Computed values

TiMo2Co2Si3 [Cmcm] by DFT (PBEsol) => near-Fermi-level density of states (DOS, window half-width ≈ 0.4 eV) 0.493 states/eV per atom
CuCo2Ru [Cm], -1.5% biaxial strain in the (100) plane by DFT (PBEsol) => magnetic moment 0.85 μ_B/atom
Sc2GaAlO6 [R3] by MS2 => conduction-band effective mass 2.50 m_0
Sr3HfZr2O9 [P4/mmm], -1% uniaxial strain along [001] by HSE06@PBE => calculated min. direct gap 5.576 eV
Co3RuSi4 [R3] by SevenNet-l3i5 (machine-learned potential) => V/N 11.5 Å3/atom
ZrPbO2Se [P4/mmm] by PET-OMat-S (machine-learned potential) => lowest optical phonon frequency at Γ (imaginary shown as negative) -173.5 1/cm
Hf2ZrNbO8 [P-4m2] by DFT (r2SCAN) (remark: doubtful: the average over energy may be far from the value at the Fermi level itself, and can even change the other way) => near-Fermi-level density of states (DOS, window half-width ≈ 0.4 eV) 0.258 states/eV per atom
Co4Mn3 [R-3m], -3% biaxial strain in the (0001) plane by MEAM (force field) => strain energy Es 21.53 meV per atom, mean in-plane stress (negative in compression) -10.69 GPa
ordered Ga0.5Al0.5As0.5Sb0.5 [R3m], +2% biaxial strain in the (10-10) plane, other dimensions held by PET-MAD-S 1.6 (machine-learned potential) => strain energy Es 9.234 meV per atom, mean in-plane stress (negative in compression) 2.705 GPa
antifluorite lithium oxide by PET-OMAD-S (machine-learned potential) => longitudinal sound velocity vl (polycrystalline) 9.129 km s⁻¹, transverse acoustic velocity vT in polycrystalline form 5.807 km s⁻¹, Debye temperature from elastic constants 950.3 K
Pb4C3Ge [P-4m2], +1.5% biaxial strain in the (001) plane by DFT (r2SCAN) (remark: doubtful) => near-Fermi-level density of states (DOS, window half-width ≈ 0.2 eV) 0.178 states/eV per atom
MgAl2TiO6 [R-3] by DFT (PBEsol) => harmonic average of the effective mass of holes over crystal directions 0.914 m_0
tetragonal BaTiO3 [P4mm], +0.5% uniaxial strain along [001] by DFT (PBE) => calculated min. direct gap 2.358 eV [observed: unstrained BaTiO3 (P4mm): smallest direct gap = 3.05 eV (298 K, optical absorption)]
NbTa2C3 [Immm] by WC => near-Fermi-level density of states (DOS, window half-width ≈ 0.2 eV) 0.323 states/eV per atom
AlWTa [P-6m2] by DFT (PBE) => V/N 17.0 Å3/atom
ordered Ge0.125Si0.875 [P-43m], +2% uniaxial strain along [111], other dimensions held by Tersoff (force field) => lowest optical phonon frequency at Γ (imaginary shown as negative) 201.9 1/cm